DFT results

crystal & symmetry & theory & remark & energy relative to the composition-weighted average of In$_3$Se and Y$_3$Se in their R$\bar{3}$m forms [meV per atom] \\
\hline
Y4In5Se3 & C2/m & SevenNet-l3i5 (machine-learned potential) & doubtful: the cell and its end members may not have kept one structure & -433.7 \\